DFT results

DFT (r2SCAN) gives Al8Fe5 [#217] a ρ of 4.81 g/cc, a formation energy with respect to competing phases of 44 meV atom⁻¹, a cohesive energy of 4.21 eV per atom and a N(EF) of 0.39 per eV per atom.

DFT (PBEsol) gives CuFeYGe2 [#11] a ρ of 7.36 g/cc, a formation energy with respect to competing phases of 25 meV atom⁻¹ and a N(EF) of 0.44 per eV per atom.

DFT (r2SCAN) predicts that Mg3RuO5 [Cm] has a ρ of 4.45 g/cc, a formation energy with respect to competing phases of 41 meV atom⁻¹, a cohesive energy of 5.19 eV per atom and a N(EF) of 0.09 per eV per atom.

r2SCAN+rVV10 predicts that Au3SbSe4 [#13] has a ρ of 7.98 g/cc, a formation energy with respect to competing phases of 162 meV atom⁻¹ and a cohesive energy of 3.11 eV per atom.

r2SCAN+U gives hexagonal InFeO3 a ρ of 6.14 g/cc.

DFT (r2SCAN) gives ThCeO4 [#123] a ρ of 8.60 g/cc, a formation energy with respect to competing phases of 9 meV atom⁻¹ and a cohesive energy of 7.49 eV per atom.

r2SCAN+U+rVV10 gives Ge3MoO6 [#2] a ρ of 4.59 g/cc and a formation energy with respect to competing phases of 111 meV atom⁻¹.

r2SCAN+rVV10 gives RuAu2Te3 [#15] (ISPIN = 1) a ρ of 10.81 g/cc, a cohesive energy of 3.80 eV per atom and a N(EF) of 0.168 per eV per atom.

r2SCAN+rVV10 gives GaZnSe2 [#129] a ρ of 5.48 g/cc, a formation energy with respect to competing phases of 273 meV atom⁻¹, a cohesive energy of 3.01 eV per atom and a N(EF) of 0.15 per eV per atom.

r2SCAN+rVV10 predicts that Bi3SrBa2Li3 [#193] has a ρ of 5.87 g/cc, a formation energy with respect to competing phases of 10 meV atom⁻¹ and a cohesive energy of 3.12 eV per atom.

DFT (r2SCAN) gives BeAl2O4 [Fd-3m] a ρ of 3.71 g/cc, a formation energy with respect to competing phases of 54 meV atom⁻¹ and a cohesive energy of 6.37 eV per atom. As measured, BeAl2O4 (chrysoberyl, Pnma) has a density of 3.7 g/cm³ (mineral specific gravity).

DFT (r2SCAN) gives BaPd3Si5 [R3m] a ρ of 5.72 g/cc, a formation energy with respect to competing phases of 21 meV atom⁻¹, a cohesive energy of 4.71 eV per atom and a N(EF) of 0.31 per eV per atom.

r2SCAN+D4 predicts that Sb2S [#164] has a ρ of 5.52 g/cc, a formation energy with respect to competing phases of 69 meV atom⁻¹ and a N(EF) of 0.04 per eV per atom.

DFT (r2SCAN) predicts that Si2O3F2 [#150] has a ρ of 2.20 g/cc, a formation energy with respect to competing phases of 2 meV atom⁻¹ and a cohesive energy of 5.96 eV per atom.

DFT (r2SCAN) predicts that RuY3GdI5 [#39] has a ρ of 5.49 g/cc, a formation energy with respect to competing phases of 1 meV atom⁻¹ and a cohesive energy of 4.17 eV per atom.

r2SCAN+rVV10 gives Sc2Mg3Te6 [#8] a ρ of 4.51 g/cc and a cohesive energy of 3.76 eV per atom.

DFT (r2SCAN) gives Ca2Fe2C5O15 [#1] a ρ of 3.05 g/cc, a formation energy with respect to competing phases of 21 meV atom⁻¹ and a cohesive energy of 5.78 eV per atom.

DFT (r2SCAN) predicts that GaGdO2 [#10] has a ρ of 6.41 g/cc, a formation energy with respect to competing phases of 151 meV atom⁻¹, a cohesive energy of 5.78 eV per atom and a N(EF) of 0.12 per eV per atom.

DFT (r2SCAN) gives TiMo2In [P4/nmm] a ρ of 8.06 g/cc, a formation energy with respect to competing phases of 78 meV atom⁻¹, a cohesive energy of 4.69 eV per atom and a N(EF) of 0.64 per eV per atom.

DFT (r2SCAN) predicts that MgInN [R-3m] has a ρ of 5.05 g/cc, a formation energy with respect to competing phases of 136 meV atom⁻¹, a cohesive energy of 3.36 eV per atom and a N(EF) of 0.17 per eV per atom.

DFT (r2SCAN) gives WZrNiN4 [#140] a ρ of 8.25 g/cc and a cohesive energy of 5.93 eV per atom.

DFT (r2SCAN) gives Cu3Zn3In [P21/m] a ρ of 8.36 g/cc, a formation energy with respect to competing phases of 26 meV atom⁻¹, a cohesive energy of 2.72 eV per atom and a N(EF) of 0.26 per eV per atom.

DFT (r2SCAN) gives ReHfBa2N5 [#63] a ρ of 7.28 g/cc, a formation energy with respect to competing phases of -14 meV atom⁻¹ and a cohesive energy of 5.78 eV per atom.

DFT (r2SCAN) predicts that SrHf2O5 [P21] has a ρ of 7.91 g/cc, a formation energy with respect to competing phases of 40 meV atom⁻¹ and a cohesive energy of 7.26 eV per atom.